A surface Al atom (bonded to 4 O, and to N of the adsorbate; 1.5 Å below the adsorbate-free surface's top heavy atom) beside intact adsorbed NH on amorphous Al$_2$O$_3$ surface at a coverage of 7.2 OH per nm² (0.90 nm⁻² coverage) was studied in PBEsol ΔSCF on r²SCAN+rVV10 geometries (remark: one small patch, and a learned potential made the glass; the surface is metastable, as it has a lower form; its calibration, in a metal, may not carry over; at best metastable, as a reacted form is lower; a bond of the surface opens), where its Al 2p3/2 binding energy (referenced to the vacuum level of the adsorbate-free surface, calibrated to one measured line) equals 79.65 eV.